DFT results

Task: estimate the r²SCAN result for aluminum at the Σ3 (111)[1-10] symmetric tilt grain boundary in fcc iridium (one solute atom per 0.77 nm²) (remark: not checked against measurements).
Answer: free-surface segregation energy from a substitutional site in bulk Ir (negative if bound) (solute at its most stable site on either fracture surface) -0.35 eV